DFT results

Re2Al3Ge [P4mm] by PBE -> heat of formation -0.23 eV per atom
BaCuTeF [P21/m] by r²SCAN -> heat of formation -2.14 eV per atom
KLiBi2O4 [C2] by rev-vdW-DF2 -> heat of formation -1.47 eV per atom
CeNi2Si [R-3m] by r²SCAN -> heat of formation -0.65 eV per atom
SrCu2Si2 [I4/mmm] by r²SCAN -> heat of formation -0.38 eV per atom
Nb3Rh4Pd2B6 [P1] by r²SCAN -> heat of formation -0.52 eV per atom
NaLiCl2 [Fd-3m] by r²SCAN+rVV10 -> heat of formation -2.12 eV per atom
CsF3 [R-3m] by r²SCAN -> heat of formation -1.58 eV per atom